Computed values

the Σ9 (221)[1-10] symmetric tilt grain boundary in fcc Ir, pulled along its normal at 0 K with the lateral lattice held, 76-site bicrystal 5.4 Å across at its narrowest with boundaries 13 Å apart, 450 eV cutoff, strain counted from the clean bicrystal's length, tension positive
functional: DFT-PBEsol
remark: not fully relaxed
σn at ε = 10.5%: 24.0 GPa
σn at ε = 12%: 23.8 GPa

Ta solute occupying a host-atom site in the Σ5 (210)/[001] symmetric tilt GB of fcc Cu, one Ta atom per 0.14 nm² of boundary, pulled along its normal at 0 K with the lateral lattice held, 30-site bicrystal 3.6 Å across at its narrowest with boundaries 12 Å apart, strain counted from the clean bicrystal's length, tension positive
functional: DFT-PBEsol
remark: not fully relaxed
σn at ε = 30.75%: 15.7 GPa
σn at ε = 31.5%: 16.2 GPa
σn at ε = 33%: 15.7 GPa

Zr substituting for Ni at the Σ5 (310)[001] symmetric tilt grain boundary in CsCl-type NiAl, one Zr atom per 0.52 nm² of boundary, pulled along its normal at 0 K with the lateral lattice held, 112-site bicrystal 5.7 Å across at its narrowest with boundaries 13 Å apart, strain counted from the clean bicrystal's length, tension positive
functional: DFT-r2SCAN
σn at ε = 15.75%: 18.4 GPa
σn at ε = 21%: 13.3 GPa
σn at ε = 24%: 14.3 GPa

the Σ3 (111)[1-10] symmetric tilt grain boundary in fluorite NiSi2, pulled along its normal at 0 K with the lateral lattice held, 30-site bicrystal 3.8 Å across at its narrowest with boundaries 16 Å apart, 450 eV cutoff, strain counted from the clean bicrystal's length, tension positive
functional: RPBE
σn at ε = 0%: 0.6 GPa
σn at ε = 3%: 6.3 GPa
σn at ε = 6%: 10.4 GPa
σn at ε = 7.5%: 11.4 GPa
σn at ε = 8.25%: 11.5 GPa

interstitial C at the Σ7 (321)[-111] symmetric tilt grain boundary in bcc W, one C atom per 0.38 nm² of boundary, pulled along its normal at 0 K with the lateral lattice held, 60-site bicrystal 5.5 Å across at its narrowest with boundaries 13 Å apart, strain counted from the clean bicrystal's length, tension positive
functional: DFT-r2SCAN
σn at ε = 0%: -2.7 GPa
σn at ε = 3%: 10.2 GPa
σn at ε = 6%: 20.3 GPa
σn at ε = 9%: 28.2 GPa
σn at ε = 12%: 33.6 GPa
σn at ε = 12.75%: 27.0 GPa

the Σ5 (210)[001] symmetric tilt grain boundary in L12 Al3Sc, pulled along its normal at 0 K with the lateral lattice held, 56-site bicrystal 4.1 Å across at its narrowest with boundaries 13 Å apart, 450 eV cutoff, strain counted from the clean bicrystal's length, tension positive
functional: RPBE
σn at ε = 0%: 0.1 GPa
σn at ε = 3%: 2.9 GPa
σn at ε = 6%: 5.3 GPa
σn at ε = 9%: 7.6 GPa
σn at ε = 12%: 9.5 GPa
σn at ε = 15%: 10.9 GPa